{"formula": "*HCOOH + *F → *HCOO + *HF on Pt(111)", "xc": "RPBE//rev-vdW-DF2", "remark": "a lower minimum lies just before the saddle; the top lies below the separated reactants or products", "activation barrier from the separately adsorbed reactants [eV]": -0.28}
{"formula": "clean Mo(110) surface", "case": "band of the umbrella of CH3 bonded to O (one mode per cell) at the reacting site before the step OMe* → O* + CH3* (earlier: OMe is adsorbed alone), 1.1 nm² cell", "xc": "rev-vdW-DF2", "remark": "such values missed their lab check in r2SCAN+rVV10", "harmonic wavenumber [cm-1]": 1400}
{"formula": "an extra Ir atom in amorphous Hf2Si2O5N2", "case": "charge 0, mean over cells", "xc": "r2SCAN", "remark": "not checked against measurements; a learned potential made the glass", "barrier to migrate 10 Å from its lowest site [eV]": 3.12}
{"formula": "missing O atom near the interface of amorphous La2O3 with amorphous SiO2", "case": "4.6 Å into the amorphous SiO2 from interface 2, at a site bonded to 2 Si", "xc": "r2SCAN", "remark": "one site in one model; the defect moves or rebonds away from this site; not converged with the cell's size; an unsure charge correction; the same calculation in HSE06 missed its lab check", "transition level above valence band of amorphous La2O3 (+2/0) [eV]": 2.76}
{"formula": "Ir(111) clean surface", "case": "reaction Et* → CH2=CH2* + H* (ligand's decomposition on a metal; following C2H6 → Et* + H), 1.02 nm² cell", "xc": "r2SCAN+rVV10", "zero-point correction to the activation barrier [eV]": -0.13, "zero-point correction to the reaction energy [eV]": -0.09}
{"formula": "Ag substituting for one Mo atom at a depth of 4.6 Å in Si-terminated hexagonal MoSi2(10-11)", "xc": "RPBE on rescaled rev-vdW-DF2 geometries", "remark": "the same calculation in rev-vdW-DF2 missed its lab check on pure metals", "substitution energy (Ag taken from solid Ag, Mo returned to solid Mo) [eV]": 3.45}
{"formula": "wurtzite-structure AlN containing 8.33 at.% zinc and 8.33 at.% titanium relative to total cations", "case": "(0001) film at -2% biaxial strain, one quasi-random Al40Zn4Ti4N48 cell, lowest unconstrained path found for polarization reversal in 48 formula units", "xc": "r2SCAN+rVV10", "volume per cation site (at the transition state) [Å³]": 21.17, "c/a ratio (at the transition state)": 1.682, "computed band gap (at the transition state) [eV]": 1.81}
{"formula": "intermediate structure in the gas-phase conversion of Ru(CO)3 and GeH4 into RuH(GeH3)(CO)3 by oxidative addition", "case": "singlet, with both the old and the new bonds", "xc": "ωB97X-V", "Ge-H distance (bond that the reaction breaks) [Å]": 1.69, "Ge-H Mayer bond order (bond that the reaction breaks)": 0.57, "Ru-Ge distance (bond that the reaction forms) [Å]": 2.43, "Ru-Ge Mayer bond order (bond that the reaction forms)": 0.56, "Ru-H distance (bond that the reaction forms) [Å]": 1.84, "Ru-H Mayer bond order (bond that the reaction forms)": 0.35}
{"formula": "aqueous [Mn(C2H7NO)2(H2O)2]²⁺", "case": "distorted octahedral, sextet, ligand bound by 2 alcohol OH and 2 amine N, protonated at coordinated alcohol O ×2; ligand, in any protonation state: ethanolamine", "xc": "B3LYP-D4/C-PCM with no outer waters", "bond length from Mn to the ligand's amine N [Å]": 2.235, "bond length from Mn to the ligand's alcohol OH [Å]": 2.272, "bond length from Mn to water [Å]": 2.227}
{"formula": "La2O3(0001) (hexagonal, hydroxylated, 10.0 OH/nm²)", "case": "O atom (in C3H7AlO; bonded to C and Al) of the adsorbed product of the step O-H* + O-AlMe(OiPr)* → (O)2Al(OiPr)* + CH4 (earlier: AlMe2(OiPr) monomer binds at O-H and loses Me as CH4), coverage 0.83 per nm²", "xc": "PBEsol ΔSCF on r2SCAN+rVV10 geometries", "remark": "its lab check passed, but had no case like this; one of several forms of this termination; the surface is metastable, as it has a lower form; the substrate's O line converged slowly; the product may have lower forms; a little less sure, as it converged slowly", "core-level O 1s binding-energy shift (relative to the substrate's own line) [eV]": 2.71}
{"formula": "wurtzite AlN", "sg": "P63mc", "case": "Mg on Al's site next to Mg on Al's site, charge +1, spin 3/2, about C1 symmetry, nucleus: Mg with 4 N at 1.97 to 2.13 Å, part of the defect, 2.05 Å from the atom with the most spin", "xc": "r2SCAN on HSE06 geometries", "quadrupole coupling eQVzz/h of ²⁵Mg [MHz]": -12.6, "net spin on the atom (in its Voronoi cell) [electrons]": 0.037}
{"formula": "amorphous Ga-Zn oxide (Ga:Zn = 5:1)", "case": "O atom (bonded to 3 Ga at 1.84 to 1.93 Å), defect-free, quenched sample 8", "xc": "r2SCAN with semicore states", "remark": "such values missed their lab check; a learned potential made the glass", "quadrupole coupling C_Q of ¹⁷O [MHz]": 4.79}
{"formula": "Rh_Si in NiSi(111) (Ni/Si-terminated, site depth 0.3 Å)", "case": "axes b < a < c, Rh relaxes off the site", "xc": "rev-vdW-DF2", "remark": "a host atom moved far off its site", "height of Rh above the clean surface's top atoms [Å]": -0.61, "displacement of Rh from the lattice site [Å]": 1.92, "distance from Rh to the nearest Si [Å]": 2.28, "distance from Rh to the nearest Ni [Å]": 2.41, "Bader charge of Rh [e]": -0.75, "largest displacement of a host atom [Å]": 1.49}
{"formula": "bare w-ZnO(10-10)", "case": "ordered monolayer of the phosphonic acid C12H11O3P (R-PO(OH)2 → RPO3H* + H*, R = biphenyl-4-yl, H* on a surface anion), 2.39 molecules per nm², 2 per cell", "xc": "rev-vdW-DF2", "remark": "this kind of calculation missed its lab check; such changes were mostly too negative; protons moved, so the layer isn't quite the equation's product", "change in work function on coating (the step in the vacuum level, with no band bending) [eV]": -0.10}
{"formula": "bare α-Al2O3(0001)", "case": "C atom (bonded to 3 H and N; one of 4 alike) of intact adsorbed SiH2(NMe2)2, coverage 0.73 per nm²", "xc": "HSE06 ΔSCF on r2SCAN+rVV10 geometries", "remark": "not checked against measurements; partly dissociated, with a bond stretched by over 18%; a bond of the surface opens", "core-level C 1s binding-energy shift (relative to C bonded to 3 H and N in gaseous SiH2(NMe2)2) [eV]": -0.51}
{"formula": "amorphous gallium zinc oxide with an atomic Ga:Zn ratio of 1:1", "case": "O atom (bonded to 3 Ga at 1.83 to 1.89 Å), defect-free, quenched sample 7", "xc": "r2SCAN with semicore states", "remark": "such values missed their lab check; a learned potential made the glass", "quadrupole coupling C_Q of ¹⁷O [MHz]": 5.00}
{"formula": "the reaction ZrF4* + AlH2* → AlH2F* + ZrF3* on Al-terminated D023-ZrAl3(110)", "xc": "r2SCAN+rVV10//rev-vdW-DF2", "remark": "the same calculation in rev-vdW-DF2 missed its lab check", "activation barrier from the separately adsorbed reactants [eV]": 0.84}
{"formula": "α-cristobalite SiO2(101) with 4.9 single silanols per nm²", "case": "band of the Si-O stretch of OH bonded to Si (the lower in wavenumber of 2 such; 2 modes per cell) at the reacting site after the step O-H* + Mo(NMe2)4 → O-Mo(NMe2)3* + HNMe2, 1.6 nm² cell", "xc": "rev-vdW-DF2", "remark": "such values missed their lab check in r2SCAN+rVV10; the product may have lower forms", "harmonic wavenumber (intensity-weighted mean) [cm-1]": 879}
{"formula": "Si(100)-(2×1) surface with every surface dimer terminated by one H per atom", "case": "etch step F2(g) → 2 F (together on a further Si), with the surface's Si-Si and Si-H parted, and Si-H formed (the first reaction of F2 near the Si-Si dimer bond of (*Si)2(*SiH)SiF), 1.18 nm² cell", "xc": "RPBE//r2SCAN+rVV10", "remark": "r2SCAN+rVV10 missed its lab check on barriers; another bond may react more easily; the saddle may be that of another motion", "activation barrier (from the adsorbed state) [eV]": 0.04, "transition-state energy (relative to the separated reactants) [eV]": 0.10, "overall barrier (largest rise from any state to a later one) [eV]": 0.10}
{"formula": "substitutional Cl on the O site in amorphous In-Ga-O (In:Ga = 1:2)", "case": "at an O site originally bonded to Ga at 1.83 Å, In at 2.06 Å, In at 2.15 Å", "xc": "r2SCAN", "remark": "a learned potential made the glass; not checked against measurements; one site in one model", "Fermi level, counted upwards from the conduction band minimum, at which the ion takes two electrons and parts into a neutral O vacancy and a distant ion (charge +1) [eV]": 0.46}
{"formula": "CuAu-type In0.5Ga0.5As", "case": "Be-H pair (Be_Ga–H_i), In and Ga in alternate (001) planes (the real alloy is mostly random), charge 0, atom: As with 1 Be at 2.22 Å, 1 Ga at 2.46 Å and 2 In at 2.62 Å, 2.2 Å from the defect", "xc": "r2SCAN", "Bader charge of As (ground state) [e]": -1.03, "change in the Bader charge of As (from the perfect crystal) [e]": -0.34}
{"formula": "OH-terminated m-HfO2(-111) (terminal OH: 2.3 nm⁻², bridging OH: 2.3 nm⁻²)", "case": "N atom (in C8H19N2OW; bonded to C and W, and to Hf of the surface) of the adsorbed product of the step O-W(NtBu)2(NMe2)* + H2O → O-W(NtBu)2(OH)* + HNMe2 (earlier: W(NtBu)2(NMe2)2 binds at O-H and loses NMe2 as HNMe2), coverage 0.76 per nm²", "xc": "r2SCAN ΔSCF on r2SCAN+rVV10 geometries", "remark": "its lab check passed, but had no case like this; the product may have lower forms", "core-level N 1s binding energy (from the vacuum level of the adsorbate-free surface, calibrated to one measured line) [eV]": 402.24}
{"formula": "monoclinic (P21/c) ZrO2 with Tm on 12.5% of the cation sites and compensating vacancies on 3.12% of the O sites", "case": "stress-free, one quasi-random Zr28Tm4O62 cell", "xc": "HSE06 on r2SCAN+rVV10 geometries", "remark": "not checked against measurements; 4f levels left out", "highest filled level relative to the polar Pca21 phase's (aligned at the anions) [eV]": -0.09, "lowest empty level relative to the polar Pca21 phase's (aligned at the anions) [eV]": -0.01}
{"formula": "an N dangling bond (backed by two Si) with added F near the interface of Si3N4 on Si(001)", "case": "0.4 Å into the amorphous Si3N4 from interface 1", "xc": "HISS", "remark": "one site in one model; the defect moves or rebonds away from this site; the site was built around H, so may be tight; a lower structure may be missing; its depth differs with its charge; not checked against measurements", "binding energy (positive if bound) relative to a free F atom (charge 0 before and after) [eV]": 0.51, "binding energy (positive if bound) relative to a free F atom (Fermi level at the VBM of Si) [eV]": 0.05, "binding energy (positive if bound) relative to a free F atom (Fermi level at mid-gap of Si) [eV]": 0.51, "binding energy (positive if bound) relative to a free F atom (Fermi level at the CBM of Si) [eV]": -0.04}
{"formula": "gallium nitride", "case": "B-N pair (B_Ga–N_i), charge +3, Cs symmetry, local vibrational mode: the 8th highest of 13, mostly of atoms other than the defect's N and B, in a phonon gap", "xc": "r2SCAN", "share of the mode's kinetic energy (on an N 1.46 Å from the defect's B)": 0.51, "share of the mode's kinetic energy (on an N 1.45 Å from the defect's B)": 0.11, "share of the mode's kinetic energy (on a nearby N)": 0.09, "share of the mode's kinetic energy (on the defect's B)": 0.05}
{"formula": "interstitial H near the HfO2/Ga-terminated GaAs(001) interface", "case": "5.4 Å into the GaAs from interface 2, the lower cation-terminated (001) face of GaAs against HfO2, bonded to 1 As + 1 Ga at charge +1, bonded to 1 Ga at charge -1, Fermi level at the VBM of GaAs, against H2 molecules", "xc": "HSE06", "remark": "one site in one model; not checked against measurements", "formation energy (charge +1) [eV]": 0.77, "formation energy (charge 0) [eV]": 1.96}
{"formula": "(10-10)-oriented LaCl3 surface", "case": "reaction La(PF3)2* + 3 Cl* → La vacancy + LaCl3(PF3)2(g) at a top La atom (originally bonded to 8 Cl), 1.96 nm² cell", "xc": "r2SCAN+rVV10", "remark": "not checked against measurements; a state may be metastable", "desorption energy of the etch product [eV]": 3.98}
{"formula": "W(110)/a-Al2O3/W(110) stack with 6.2 extra O atoms per nm²", "case": "O atom (bonded to 1 Al at 1.84 Å and 3 W at 2.10 to 2.21 Å; 3.3 Å from the defect's centre; 1.3 Å outside the electrode's outer plane) at an O vacancy (1.4 Å outside the electrode's outer plane) in a stack", "xc": "LAK ΔSCF on r2SCAN geometries", "remark": "atoms' shifts narrowly missed their lab check; one small model of the interface; the stack has a lower, rebuilt form; the oxide's binding energies are probably too high", "core-level O 1s binding energy (from the Fermi level, calibrated to one measured line) [eV]": 531.37}
{"formula": "reaction CoCp(CO)2* → CoCp(CO)* + CO* on Si-terminated CoSi2(111) precovered with 2.0 (Cp) per nm²", "case": "1.49 nm² cell", "xc": "harmonic transition-state theory on RPBE//rev-vdW-DF2", "remark": "the layer rearranges into a higher form than its reference, and a lower one may exist; the search may have missed a lower arrangement of the layer; may be too fast, as any rise to the separated fragments isn't counted", "log10 of the reaction probability per collision from the gas (300 °C, if the layer doesn't block it)": -14.7}
{"formula": "zinc-blende AlP", "sg": "F-43m", "case": "interstitial Zn, charge +2", "xc": "PBEsol", "distance from Zn to P (the 4 nearest P) [Å]": 2.39, "stretching force constant between Zn and P (the 4 nearest P) [eV/Å²]": 3.8, "distance from Zn to Al (the 6 nearest Al) [Å]": 2.84, "stretching force constant between Zn and Al (the 6 nearest Al) [eV/Å²]": 1.8}
{"formula": "amorphous In-Ga-Zn oxide (In:Ga:Zn = 3:1:2)", "case": "O atom (bonded to 3 In and 1 Ga; 3.95 Å from the defect) at an O vacancy with one H 4.0 Å away (charge -1; as H on metal; the missing O was bonded to 2 In and 2 Zn; the metals nearest to the vacant site are In at 1.3 Å, In at 1.7 Å, In at 2.8 Å, Zn at 3.8 Å and Ga at 3.8 Å)", "xc": "r2SCAN", "remark": "not checked against measurements; a learned potential made the glass; metals trap two of the electrons, and in HSE06 such forms are almost never as stable as charge +1; without the cell's charged background, about 0.2 eV higher per unit of positive charge; with the core hole its sign may differ", "initial-state O 1s binding-energy shift (relative to its element's mean in the defect-free film) [eV]": 0.22, "initial-state O 1s binding-energy shift (relative to the same atom without the defect) [eV]": 0.04}
{"formula": "polar orthorhombic (Pca21) HfO2 with Ti on 6.25% of the cation sites", "case": "(001) film at +1% biaxial strain, one quasi-random Hf30Ti2O64 cell, lowest unconstrained path found for polarization reversal in 32 formula units", "xc": "HSE06 on r2SCAN+rVV10 geometries", "remark": "not checked against measurements; the path passes a structure below both polar states; the saddle is unconfirmed", "switching barrier [meV per formula unit]": 5.6}